Calculated properties

With DFT (r2SCAN), we obtain for C on B's site next to a vacancy of N in h-BN (P63/mmc) (at the measured lattice, charge -2) (remark: such values missed their lab check) a N 1s binding energy shift relative to defect-free bulk in the initial-state approximation (single atom 1.4 Å from the defect centre) of -3.08 eV, a N 1s binding energy shift relative to defect-free bulk in the initial-state approximation (single atom 1.9 Å from the defect centre) of -1.17 eV, a N 1s binding energy shift relative to defect-free bulk in the initial-state approximation (single atom 2.4 Å from the defect centre) of -1.82 eV, a N 1s binding energy shift relative to defect-free bulk in the initial-state approximation (single atom 2.7 Å from the defect centre) of -1.44 eV, a N 1s binding energy shift relative to defect-free bulk in the initial-state approximation (single atom 2.9 Å from the defect centre) of -2.32 eV and a N 1s binding energy shift relative to defect-free bulk in the initial-state approximation (single atom 3.3 Å from the defect centre) of -1.68 eV.
With r2SCAN+rVV10, we obtain for Ru(10-10) + 4.4 Br/nm² (adsorbed on the bare surface) (A = 0.92 nm² per surface cell) (remark: from a provisional projection; r2SCAN+rVV10's magnetism here may be an artefact) a mean Br-Ru ICOHP for added Br bonded to 2 Ru of -2.35 eV and an ICOBI-derived mean bond order of Br–Ru bonds formed by added Br having 2 Ru in the first coordination shell of 0.39.
With r2SCAN+rVV10, we obtain for a shorted capacitor of tetragonal (P4mm) BaTiO3 (001) on SrO-ended SrRuO3(001) and under TiN(001) (17 cation planes thick, ending in TiO2, cubic perovskite SrRuO3 and rock-salt TiN strained to fit the film, abrupt single-domain model, polarized away from the top interface) (remark: the same calculation in HSE06 missed its lab check; the top electrode is strained by up to 6.1%; sensitive to the k-mesh; sensitive to spin; a band edge is near the Fermi level in r2SCAN+rVV10, so carriers may spill into the film; electrons in the film probably pin an interface's barrier) an n-type SBH (polarization away from the interface) of 0.06 eV, an n-type SBH (polarization into the interface) of 0.10 eV, a hole Schottky barrier height with polarization pointing away from the interface of 2.17 eV and a hole Schottky barrier height with polarization pointing toward the interface of 2.13 eV.
Calculations on a K-for-In substitution in Al$_3$InP$_4$ (P-43m) (chemically ordered alloy) with r2SCAN with HSE06 band edges + a polaron self-interaction correction (remark: a charge may not be stable; the host's gap may be too narrow) yield a charge-state transition level (-1/-2) referenced to the VBM of 1.52 eV and a charge-state transition level (-1/-2) under the CBM of 0.88 eV.